Calculated properties

HF adsorbed on fluorinated bixbyite In2O3(111) with 3.4 bridging F per nm², coverage 0.56 per nm², reacted: split into F (on In) and H (on O), 1 F-H bond opened by ωB97M-V//r2SCAN+rVV10 (remark: not checked against measurements; other products may be lower) → reactive adsorption energy relative to the gas-phase molecule (negative = exothermic) -1.13 eV
aqueous-phase scission of the scandium–oxygen bond in Sc(OH)2(H2O)-OSc(OH)2(H2O) (a molecular model for Sc2O3) by the OH⁻ ion, 1 M etchant, +3 explicit H2O, hydrolytic cleavage by ωB97M-V/C-PCM//B3LYP-D4 (remark: this method missed its lab check; includes the metal's uptake of water; the metal may hold too few waters; forms with a further bridge, which can be much lower, were left out) → Gibbs free energy of the reactant complex relative to the separated reactants at 25 °C -121.4 kJ/mol, ΔGTS relative to the free reactants for Sc–O bond scission at 25 °C -69.3 kJ/mol, free energy of the product complex with respect to the isolated reactants at 25 °C -74.4 kJ/mol
the aqueous cleavage of the Si-O bond of Si(OH)F2-OSiH3 (a cluster model of SiO2) by water (helped by H3PO4), 3 further explicit waters, etchant at 1 mol/L, associative path by ωB97M-V/SMD//B3LYP-D4 (remark: this method missed its lab check; in ωB97M-V/SMD it lies below a neighboring minimum, so is no barrier from that side) → G(TS3, H transfer) − G(isolated reactants) at 25 °C 38.7 kJ/mol
aqueous cleavage of the Ti-N bond of Ti(OH)3-NHTi(OH)3 (a cluster model of the oxidised surface of a nitride of Ti) by oxalic acid, extra explicit waters: 3, etchant: 1 M, path: new group binds to the metal first by PBE0-D3(BJ)/SMD//B3LYP-D4 (remark: this method missed its lab check; no saddle was found, so a constrained structure stands in for it; includes the metal's uptake of water; the metal may hold too few waters; forms with a further bridge, which can be much lower, were left out) → G(TS3, Ti-N breaking) − ΣG(isolated reactants) at 25 °C -25.9 kJ/mol
otherwise hydrogen-covered AlN(0001) surface, reaction GaH(g) + NH2* → NH(GaH2)* (insertion in a surface bond) at a surface Al atom, 3/4 ML H, with an H-terminated Al neighbour, 1.00 nm² supercell by HSE06-D3(BJ)//r2SCAN+rVV10 (remark: not checked against measurements; a lower path may exist; the surface rearranged as it relaxed) → activation energy from the adsorbed state 3.15 eV, relative energy of the transition state (zero = separated reactants) 0.30 eV, Ea,rev 2.49 eV
oxygen-vacancy–nitrogen complex near the interface of an amorphous HfO2 film on amorphous InGaZn4O7, 1.8 Å from interface 1 on the amorphous InGaZn4O7 side by DFT-HSE06 (remark: one site in one model; a metastable level; the glass itself may hold the carrier; this method missed its lab check) → (0/-1) charge transition level above the VBM of amorphous InGaZn4O7 2.05 eV
gas-phase reaction SiMe3 → SiMe2 + Me by a collision-limit estimate on ωB97M-V//PBE0-D3(BJ) (remark: not checked against measurements) → maximum possible log10 k∞ at 200 °C, k∞ in s⁻¹ -10.0, maximum possible log10 k∞ at 300 °C, k∞ in s⁻¹ -5.1, maximum possible log10 k∞ at 400 °C, k∞ in s⁻¹ -1.6
zinc blende Ge0.5Si0.5, W_Ge, Δμi = 0 for all elements, relative to the elemental phases by r2SCAN with HSE06 band edges (remark: not checked against measurements) → defect formation enthalpy with the Fermi energy at midgap 3.41 eV, equilibrium charge state for a mid-gap Fermi level 0.00 e
a-InGaZnO (In:Ga:Zn = 1:3:6), Ga atom (bonded to 4 O; 3.77 Å from the defect) at an O vacancy holding one H (charge -1; as H on metal; the missing O was bonded to 1 Ga and 2 Zn; nearest metals Ga at 1.5 Å, Zn at 1.7 Å, Zn at 1.8 Å, Zn at 2.7 Å and Ga at 3.3 Å) by HSE06 on r2SCAN geometries (remark: such values missed their lab check; a learned potential made the glass; metals trap two of the electrons, and in HSE06 such forms are almost never as stable as charge +1) → ⁷¹Ga NMR quadrupolar coupling parameter C_Q -19.1 MHz
freestanding ZrO2 membrane with (011) faces and 8 cation layers, derived from the polar oIII polymorph (Pca2_1), polar along c, each face carrying 3 HF per 38 Å² surface cell by r2SCAN on r2SCAN+rVV10 geometries (remark: not checked against measurements; sensitive to the arrangement of H) → vacuum level offset ΔE_vac (positive polar face minus negative polar face) -1.36 eV
gaseous AsH2(SiMe3), name: (trimethylsilyl)arsine by ωB97X-D3(BJ) → distance between the central As atom and a coordinating H atom 1.520 angstrom, R_As–Si 2.353 angstrom, hydrogen–arsenic–hydrogen angle 93 degrees, H–As–Si angle 93 degrees
oxygen-vacancy–fluorine complex near the interface of an amorphous HfO2 film on amorphous SiO2, 0.3 Å from interface 1 on the amorphous HfO2 side by DFT-HSE06 (remark: one site in one model) → total spin magnetisation in charge state -1 0.00 Bohr magnetons, minimum bond length at the F atom (F–Hf bond), charge state -1 2.088 angstrom, intrinsic atomic orbital charge, F atom, q = -1 -0.48 e
clean α-Al2O3(0001), surface O atom (bonded to 2 Al, and to W of the adsorbate; 0.6 Å above the adsorbate-free surface's top heavy atom) beside intact adsorbed WF6, surface coverage 0.73 nm⁻² by r2SCAN+rVV10 (remark: partly dissociated, with a bond stretched by over 18%; at best metastable, as a reacted form is lower; a bond of the surface opens) → minimum bond distance r_min(O–Al) 1.89 angstrom, d_max(O–Al) 2.17 angstrom, oxygen–tungsten bond distance to the adsorbate 1.86 angstrom
Cu (space group Fm-3m), Y on Cu's site at the 1/2⟨110⟩ 60° dislocation, Burgers vector 1/2⟨110⟩, line along ⟨110⟩, glide plane (111), one defect per 7.6 Å of line by r2SCAN on PBEsol geometries (remark: this method missed its lab check) → dislocation binding energy Eb (Eb > 0 means attraction) 0.87 eV
m-hafnium oxide, La_Hf, charge +2, spin 3/2, about C1 symmetry, nucleus: La with 7 O at 2.34 to 2.42 Å, part of the defect, 4.31 Å from the atom with the most spin by DD-PBE0 on HSE06 geometries (remark: a lower, rearranged state exists; the isotropic part lacks core polarization) → isotropic part of the ¹³⁹La hyperfine tensor 67.6 MHz, anisotropic HF constant b of ¹³⁹La (defined by A∥ = a + 2b) -10.0 MHz
a-SiO2 with a surface OH coverage of 4.1 per nm², RuO4 adsorbed on a full inhibitor layer of butyl(dimethylamino)dimethylsilane (bound by SiMe2(nBu)(NMe2) + H* → SiC6H15* + C2H7N; 2.1 per nm²), less one molecule per cell,, 1.45 nm² slab cell, gas phase at 10 Pa by transition-state theory on rev-vdW-DF2//r2SCAN+rVV10 (remark: not checked against measurements; one patch of a glass that a learned potential made; the slab has a lower form; with estimated vibrations) → log10 of the fractional coverage of physisorbed or chemisorbed intact molecules in equilibrium with the gas at 250 °C, not counting reactions -8.5
amorphous form of InGaZnO4, Zn atom (bonded to 5 O at 2.02 to 2.15 Å), quenched sample no. 5, free of defects by LAK on r2SCAN geometries (remark: such values missed their lab check; a learned potential made the glass) → ⁶⁷Zn quadrupolar coupling constant C_Q 4.3 MHz
MoOCl3 + SiH4 → MoH(SiH3O)Cl3 (addition, gas phase) by transition-state theory with Eckart tunneling on PW6B95-D3(BJ)//ωB97X-D3(BJ) (remark: not checked against measurements; may be far slower at low pressure) → common logarithm of the high-pressure limiting rate coefficient in cm³ molecule⁻¹ s⁻¹ at 100 °C -23.2, common logarithm of the high-pressure limiting rate coefficient in cm³ molecule⁻¹ s⁻¹ at 200 °C -21.2, common logarithm of the high-pressure limiting rate coefficient in cm³ molecule⁻¹ s⁻¹ at 300 °C -19.8, common logarithm of the high-pressure limiting rate coefficient in cm³ molecule⁻¹ s⁻¹ at 400 °C -18.9
amorphous Si2N2O surface (NH2: 1.7 nm⁻², OH: 3.4 nm⁻², NH: 3.4 nm⁻²) with adsorbed HfI4, intact molecule, surface coverage 0.85 nm^-2 by ωB97M-V//r2SCAN+rVV10 (remark: not checked against measurements; one small patch, and a learned potential made the glass; the surface is metastable, as it has a lower form; a bond of the surface opens) → adsorption energy (negative if bound) -1.84 eV
beta-gallium oxide (space group C2/m, No. 12), vacancy-assisted diffusion of substitutional S on O sites, path: the lowest for long-range travel along one line, charge +2 by DFT-r2SCAN (remark: a rival form or path lies close; not checked against measurements) → migration energy Em at ΔV/V0 = -1.5% (hydrostatic) 1.892 eV, migration energy Em at ΔV/V0 = +1.5% (hydrostatic) 2.088 eV, activation energy for migration under -2% biaxial strain in the (001) plane 1.637 eV, activation energy for migration under +2% biaxial strain in the (001) plane 2.393 eV, migration energy at -1% strain under uniaxial stress along [100] 1.815 eV, migration energy at +1% strain under uniaxial stress along [100] 2.173 eV
W (110), bare, MoOF4 adsorbed on a full inhibitor layer of butanethiol (bound by BuSH → C4H9* + S* + ½ H2; 2.7 per nm²), less one molecule per cell,, 1.48 nm² slab cell, gas phase at 10 Pa by transition-state theory on optB88-vdW//r2SCAN+rVV10 (remark: not checked against measurements; with estimated vibrations) → log10 of the fractional coverage of physisorbed or chemisorbed intact molecules in equilibrium with the gas at 400 °C, not counting reactions 0.0
aqueous oxidation of the Ge-Si bond of GeH2(SiH3)-SiH3 (a cluster model of SiGe) by peracetic acid with HF, +3 explicit H2O, [preassociated etchant] = 1 M, one-step oxidation by ωB97M-V/SMD//B3LYP-D4 (remark: this method missed its lab check) → Gibbs free energy of the reactant complex relative to the separated reactants at 25 °C 24.5 kJ/mol, Gibbs energy of the transition state relative to the separated reactants (Ge-O forms, Si-O forms, Ge-Si breaks, O-O breaks and 2 H transfers, 25 °C) 111.1 kJ/mol, free energy of the product complex with respect to the isolated reactants at 25 °C -403.4 kJ/mol
IrO2 (space group P42/mnm), Ir migration by the vacancy mechanism, self-diffusion by RPBE on r2SCAN geometries (remark: not checked against measurements; a lower path may be missing; activation energies built on it missed their lab check) → Em (3D) 4.06 eV
gas-phase dissociation TiCl3(OiPr) → TiCl3 + OiPr by B2GP-PLYP-D3(BJ)//ωB97X-D3(BJ) (remark: not checked against measurements) → bond dissociation energy at 0 K 4.45 eV